First-principles data

- SrMg$_{4}$Ni [Pmma]: r2SCAN net magnetic moment μ 0.00 μB/atom
- YRe2SiC [Pnma]: r2SCAN net magnetic moment μ 0.00 μB/atom
- ThRh$_{2}$Cu [P4/mmm]: r2SCAN net magnetic moment μ 0.00 μB/atom
- Rb$_{7}$O$_{2}$Br$_{3}$ [I4/mmm]: r2SCAN+rVV10 net magnetic moment μ 0.00 μB/atom
- CsErS2 [R-3m]: r2SCAN+rVV10 (remark: 4f moments left out) net magnetic moment μ 0.00 μB/atom
- Rb$_{2}$BaO$_{2}$ [P2$_{1}$/c]: r2SCAN+rVV10 net magnetic moment μ 0.00 μB/atom
- LiZr$_{2}$Rh$_{3}$ [P4/mmm]: r2SCAN net magnetic moment μ 0.00 μB/atom
- CdAlSbTe [Pmn21]: HSE06 net magnetic moment μ 0.00 μB/atom
- ZrTe$_{2}$O$_{8}$ [C2/c]: r2SCAN net magnetic moment μ 0.00 μB/atom
- BiScO$_{3}$ [R3c]: HSE06 net magnetic moment μ 0.00 μB/atom
- MgBe$_{2}$As$_{2}$ [P$\bar{3}$m1]: r2SCAN net magnetic moment μ 0.00 μB/atom
- Cu2MgSiSeS3 [Pmn21]: r2SCAN net magnetic moment μ 0.00 μB/atom
- KYGe$_{2}$O$_{6}$ [C2/c]: HSE06 net magnetic moment μ 0.00 μB/atom
- Ba2Ti3O8 [P4bm]: r2SCAN net magnetic moment μ 0.00 μB/atom
- LiSc$_{2}$Mg$_{8}$ [C2/m]: r2SCAN net magnetic moment μ 0.00 μB/atom
- CrP$_{3}$O$_{9}$ [Cc]: r2SCAN+U (remark: the magnetic order is undecided) net magnetic moment μ 0.23 μB/atom